With r²SCAN, we obtain for Cs3CaV2O8 (C2/m) a Cs 5p orbital occupancy per atom of 5.9, a barycentre of the filled part of the Cs 5p band referenced to the Fermi energy of -6.27 eV, a V 3d orbital occupancy per atom of 3.0, a barycentre of the filled part of the V 3d band referenced to the Fermi energy of -2.68 eV, an O 2p orbital occupancy per atom of 4.9 and a barycentre of the filled part of the O 2p band referenced to the Fermi energy of -1.67 eV.

Calculations on BaCuAs2 (Cmcm) with r²SCAN yield a Ba 5p orbital occupancy per atom of 6.0, a barycentre of the filled part of the Ba 5p band referenced to the Fermi energy of -13.44 eV, a Cu 3d orbital occupancy per atom of 9.7, a barycentre of the filled part of the Cu 3d band referenced to the Fermi energy of -3.09 eV, an As 4s orbital occupancy per atom of 1.8 and a barycentre of the filled part of the As 4s band referenced to the Fermi energy of -10.79 eV.

With r²SCAN, we obtain for Ni21Yb2B6 (Fm-3m) an Yb 5d orbital occupancy per atom of 2.7, a barycentre of the filled part of the Yb 5d band referenced to the Fermi energy of -3.42 eV, an Yb 4f orbital occupancy per atom of 13.4, a barycentre of the filled part of the Yb 4f band referenced to the Fermi energy of -1.35 eV, a Ni 3d orbital occupancy per atom of 8.8 and a barycentre of the filled part of the Ni 3d band referenced to the Fermi energy of -2.07 eV.

With r²SCAN, we obtain for Nb4TaB6 (Cmmm) a Ta 5d orbital occupancy per atom of 3.9, a barycentre of the filled part of the Ta 5d band referenced to the Fermi energy of -4.59 eV, a Nb 4d orbital occupancy per atom of 4.1, a barycentre of the filled part of the Nb 4d band referenced to the Fermi energy of -3.30 eV, a B 2p orbital occupancy per atom of 2.5 and a barycentre of the filled part of the B 2p band referenced to the Fermi energy of -5.12 eV.